Compound & Symmetry & Functional & Result \\
\hline
CuPdRhSe₄ & Imma, no. 74 & r²SCAN & bare intraband plasma frequency ħω_p 1.30 eV; minimum principal-axis bare plasma energy ħω_p,min 1.18 eV; ħω of the lowest plasmon 19.26 eV; opaque-surface solar absorptance α_sol 52 %; light transmittance τ_v of a 10 nm layer 24 %; width of the energy range where the principal components of Re ε differ in sign 0.00 eV \\
CaPd₂Al₃ & P6/mmm, no. 191 & r²SCAN & bare intraband plasma frequency ħω_p 5.62 eV; minimum principal-axis bare plasma energy ħω_p,min 5.43 eV; ħω of the lowest plasmon 14.69 eV; localised surface plasmon Q factor (−ε_1/ε_2) for 633 nm light 0.80; opaque-surface solar absorptance α_sol 32 %; light transmittance τ_v of a 10 nm layer 43 % \\
Sc₂Zr₅In & Amm2, no. 38 & r²SCAN & bare intraband plasma frequency ħω_p 2.01 eV; ħω of the lowest plasmon 14.91 eV; localised surface plasmon Q factor (−ε_1/ε_2) for 633 nm light 0.16; opaque-surface solar absorptance α_sol 39 %; light transmittance τ_v of a 10 nm layer 23 %; width of the energy range where the principal components of Re ε differ in sign 0.00 eV \\
Ni₁₂Sn₃As & P4/mmm, no. 123 & r²SCAN & bare intraband plasma frequency ħω_p 2.12 eV; minimum principal-axis bare plasma energy ħω_p,min 1.70 eV; ħω of the lowest plasmon 16.98 eV; localised surface plasmon Q factor (−ε_1/ε_2) for 633 nm light 0.68; opaque-surface solar absorptance α_sol 35 %; light transmittance τ_v of a 10 nm layer 26 % \\
SrAg₅Ge₂ & Immm, no. 71 & r²SCAN & bare intraband plasma frequency ħω_p 4.74 eV; minimum principal-axis bare plasma energy ħω_p,min 4.40 eV; ħω of the lowest plasmon 10.07 eV; localised surface plasmon Q factor (−ε_1/ε_2) for 633 nm light 0.35; opaque-surface solar absorptance α_sol 41 %; light transmittance τ_v of a 10 nm layer 37 % \\
La₃RhCu₂In₃ & P6̄2m, no. 189 & r²SCAN & bare intraband plasma frequency ħω_p 3.35 eV; minimum principal-axis bare plasma energy ħω_p,min 3.27 eV; ħω of the lowest plasmon 12.19 eV; opaque-surface solar absorptance α_sol 43 %; light transmittance τ_v of a 10 nm layer 24 %; width of the energy range where the principal components of Re ε differ in sign 0.00 eV \\
Ba₂Pd₄In₃Bi & P4̄m2, no. 115 & r²SCAN & bare intraband plasma frequency ħω_p 3.81 eV; minimum principal-axis bare plasma energy ħω_p,min 2.21 eV; ħω of the lowest plasmon 10.17 eV; localised surface plasmon Q factor (−ε_1/ε_2) for 633 nm light 1.3; opaque-surface solar absorptance α_sol 35 %; light transmittance τ_v of a 10 nm layer 46 % \\
Sc₂PTe & R3̄m, no. 166 & r²SCAN & bare intraband plasma frequency ħω_p 3.72 eV; minimum principal-axis bare plasma energy ħω_p,min 2.17 eV; ħω of the lowest plasmon 17.25 eV; interband absorption onset energy 0.35 eV; opaque-surface solar absorptance α_sol 61 %; light transmittance τ_v of a 10 nm layer 44 % \\
Sc₃RuIn₃Si₂ & P6̄2m, no. 189 & r²SCAN & bare intraband plasma frequency ħω_p 2.51 eV; minimum principal-axis bare plasma energy ħω_p,min 2.40 eV; ħω of the lowest plasmon 14.06 eV; opaque-surface solar absorptance α_sol 50 %; light transmittance τ_v of a 10 nm layer 20 %; width of the energy range where the principal components of Re ε differ in sign 0.00 eV \\
CaScGa₂ & Amm2, no. 38 & r²SCAN & bare intraband plasma frequency ħω_p 2.64 eV; minimum principal-axis bare plasma energy ħω_p,min 1.20 eV; ħω of the lowest plasmon 13.19 eV; localised surface plasmon Q factor (−ε_1/ε_2) for 633 nm light 0.06; opaque-surface solar absorptance α_sol 47 %; light transmittance τ_v of a 10 nm layer 30 % \\
ordered Mg₀.₅Zn₀.₅Pt & P4/mmm, no. 123 & r²SCAN & bare intraband plasma frequency ħω_p 7.16 eV; minimum principal-axis bare plasma energy ħω_p,min 6.77 eV; ħω of the lowest plasmon 15.39 eV; localised surface plasmon Q factor (−ε_1/ε_2) for 633 nm light 0.43; opaque-surface solar absorptance α_sol 34 %; light transmittance τ_v of a 10 nm layer 29 % \\
HfTiZn2In & Amm2 & r²SCAN & bare intraband plasma frequency ħω_p 3.31 eV; minimum principal-axis bare plasma energy ħω_p,min 2.84 eV; ħω of the lowest plasmon 14.85 eV; opaque-surface solar absorptance α_sol 46 %; light transmittance τ_v of a 10 nm layer 25 %; width of the energy range where the principal components of Re ε differ in sign 0.00 eV \\
ScNi6Si6 & P6/mmm & r²SCAN & bare intraband plasma frequency ħω_p 3.31 eV; minimum principal-axis bare plasma energy ħω_p,min 2.84 eV; ħω of the lowest plasmon 20.04 eV; opaque-surface solar absorptance α_sol 47 %; light transmittance τ_v of a 10 nm layer 27 %; width of the energy range where the principal components of Re ε differ in sign 0.00 eV \\
Tm3Cu4Sn4 & C2/m & r²SCAN & bare intraband plasma frequency ħω_p 3.20 eV; minimum principal-axis bare plasma energy ħω_p,min 2.50 eV; ħω of the lowest plasmon 14.36 eV; opaque-surface solar absorptance α_sol 49 %; light transmittance τ_v of a 10 nm layer 22 %; width of the energy range where the principal components of Re ε differ in sign 0.00 eV \\
CaAgIn₆ & P4/mmm, no. 123 & r²SCAN & bare intraband plasma frequency ħω_p 5.11 eV; minimum principal-axis bare plasma energy ħω_p,min 4.70 eV; ħω of the lowest plasmon 10.95 eV; localised surface plasmon Q factor (−ε_1/ε_2) for 633 nm light 0.42; opaque-surface solar absorptance α_sol 29 %; light transmittance τ_v of a 10 nm layer 14 % \\
HfRh4Zn3 & R-3m & r²SCAN & bare intraband plasma frequency ħω_p 4.76 eV; minimum principal-axis bare plasma energy ħω_p,min 4.30 eV; ħω of the lowest plasmon 14.27 eV; opaque-surface solar absorptance α_sol 45 %; light transmittance τ_v of a 10 nm layer 26 %; width of the energy range where the principal components of Re ε differ in sign 0.00 eV \\
HfTe & Pnma, no. 62 & r²SCAN & bare intraband plasma frequency ħω_p 2.13 eV; minimum principal-axis bare plasma energy ħω_p,min 1.86 eV; ħω of the lowest plasmon 18.64 eV; opaque-surface solar absorptance α_sol 54 %; light transmittance τ_v of a 10 nm layer 30 %; width of the energy range where the principal components of Re ε differ in sign 0.00 eV \\
CaPt₅As & P4/mmm, no. 123 & r²SCAN & bare intraband plasma frequency ħω_p 4.44 eV; minimum principal-axis bare plasma energy ħω_p,min 4.11 eV; opaque-surface solar absorptance α_sol 41 %; light transmittance τ_v of a 10 nm layer 15 %; width of the energy range where the principal components of Re ε differ in sign 0.00 eV; ⟨ε_2^inter⟩ (800–2500 nm) 27 \\
La₄MgIn₁₂ & Im3̄m, no. 229 & r²SCAN & bare intraband plasma frequency ħω_p 3.82 eV; ħω of the lowest plasmon 11.64 eV; localised surface plasmon Q factor (−ε_1/ε_2) for 633 nm light 0.70; opaque-surface solar absorptance α_sol 30 %; light transmittance τ_v of a 10 nm layer 24 %; ⟨ε_2^inter⟩ (800–2500 nm) 56 \\
Mg13Al16 & I-43m & r²SCAN & bare intraband plasma frequency ħω_p 3.90 eV; ħω of the lowest plasmon 13.50 eV; localised surface plasmon Q factor (−ε_1/ε_2) for 633 nm light 1.5; opaque-surface solar absorptance α_sol 15 %; light transmittance τ_v of a 10 nm layer 11 %; ⟨ε_2^inter⟩ (800–2500 nm) 111 \\
PdCu₄Ga₄ & I4/mmm, no. 139 & r²SCAN & bare intraband plasma frequency ħω_p 8.07 eV; minimum principal-axis bare plasma energy ħω_p,min 8.01 eV; ħω of the lowest plasmon 15.19 eV; localised surface plasmon Q factor (−ε_1/ε_2) for 633 nm light 0.91; opaque-surface solar absorptance α_sol 24 %; light transmittance τ_v of a 10 nm layer 24 % \\
Ra₅HO₄ & C2/m, no. 12 & r²SCAN & bare intraband plasma frequency ħω_p 2.53 eV; minimum principal-axis bare plasma energy ħω_p,min 2.29 eV; ħω of the lowest plasmon 1.50 eV; width of the transparency window above the plasmon 2.07 eV; opaque-surface solar absorptance α_sol 72 %; light transmittance τ_v of a 10 nm layer 96 % \\
Th2Ni4ZnSi3 & P-4m2 & r²SCAN & bare intraband plasma frequency ħω_p 3.41 eV; minimum principal-axis bare plasma energy ħω_p,min 2.48 eV; ħω of the lowest plasmon 15.84 eV; opaque-surface solar absorptance α_sol 44 %; light transmittance τ_v of a 10 nm layer 26 %; width of the energy range where the principal components of Re ε differ in sign 0.00 eV \\
Sr₂CaPd₇B₂ & R3̄m, no. 166 & r²SCAN & bare intraband plasma frequency ħω_p 2.72 eV; minimum principal-axis bare plasma energy ħω_p,min 2.11 eV; ħω of the lowest plasmon 9.61 eV; localised surface plasmon Q factor (−ε_1/ε_2) for 633 nm light 0.02; opaque-surface solar absorptance α_sol 43 %; light transmittance τ_v of a 10 nm layer 29 % \\